Q: What does rVV10 give for a sheet of ZnCd3Se4 (space group I-42m) (3 layers)?
A: The ionization potential is 5.87 eV.

Task: estimate the r2SCAN+rVV10 result for a (110) slab of indium antimonide (film thickness 14.1 Å).
Answer: ionization potential 4.77 eV
In experiments on the (110) surface of InSb (F-43m), the ionisation energy is 4.77 eV (single crystal, (110) face, 300 K, p-type, 5e14 cm-3, photoelectric emission).